Simulation summary

| formula | case | theory | remark | activation energy E_a with respect to the adsorbed reactant state [eV] | transition-state energy relative to the separated reactants [eV] |
|---|---|---|---|---|---|
| (101)-oriented α-cristobalite SiO₂ with 4.9 single surface silanol groups per square nanometer | etch step (*CH2)2(*O)SiF + HF(g) + H2O(g) → (*CH2)2SiF2 + *OH + H2O(g) (HF breaking the Si-O back bond, with H2O as the proton's relay; CH2 in place of two of the site's O neighbours), 1.63 nm² supercell | RPBE//r²SCAN+rVV10 | r2SCAN+rVV10 missed its lab check on barriers; a higher saddle may lie on the way; a lower path may exist; the saddle covers only a later part of the step | 2.83 | 2.02 |